Calculated properties

Calculations on the (100) surface of W4BO (I-4m2) (4.4 Å film) with RPBE yield a calculated band-gap energy of 0.00 eV.
Calculations on the (100) surface of beta-Li2SO4 (P21/c) (8.1 Å film) with SCAN yield a calculated band-gap energy of 6.64 eV.
Calculations on a (10-10) slab of Ga₅AlN₆ (P31m, trigonal) (14.3 Å film) with DFT-PBEsol yield a calculated band-gap energy of 2.08 eV.
Calculations on HfTiV₂O₈ (P1, triclinic) with DFT-PBE yield a calculated band-gap energy of 0.00 eV.
Calculations on a sheet of Pt₂S₂SeTe (P3m1, trigonal) (3 layers) with DFT (LDA) yield a calculated band-gap energy of 0.00 eV.
With DFT-PBE, we obtain for a (11-20) slab of SnGe₂Se₃ (P3m1, trigonal) (6.0 Å film) a calculated band-gap energy of 0.43 eV.
Calculations on SnSb2Te4 (R-3m) with rev-vdW-DF2 (remark: doubtful: the gap is so narrow that the bands may be crossed or inverted) yield a calculated band-gap energy of 0.09 eV.
With DFT (r2SCAN), we obtain for the (110) surface of Nb2Cr2CN (P4mm) (8.6 Å film) a calculated band-gap energy of 0.00 eV.